First-principles data

| Crystal | Symmetry | Case | Theory | Remark | Result |
|---|---|---|---|---|---|
| ZrSiO4 | I41/amd | Y on Zr's site next to a vacancy of O, charge -1, atom: Y with 7 O at 2.23 to 2.39 Å, part of the defect | DFT-r2SCAN | the vacancy's electrons may be shared out unevenly | ground-state q$_{Bader}$(Y) 2.25 e |
| excess Y atom in non-crystalline La$_2$O$_3$ | - | charge +3 e, most stable site in each amorphous cell, cell-averaged | DFT-r2SCAN | a learned potential made the glass | Bader effective charge of Y, positive for electron loss 2.20 e; total spin moment M$_{tot}$ 0.0 μ_B |